Computed values

At the HSE06 level, Ba17 Cr12 S36 Sn1 in P1, #1 shows a volume of 23.7 Å³/atom. According to r2SCAN, N1 Zr3 in R3̄c, #167 (face: (0 1 2)) has a surface energy of the lowest termination of (012) of 1.82 J/m².